DFT results

With r2SCAN, we obtain for Y4Co4Ga (C2/m) a calculated VBM–CBM gap of 0.00 eV. With PET-MAD-S 1.6 (machine-learned potential), we obtain for HfAu₂K₂Te₄ (C222) a B_0 of 26 GPa.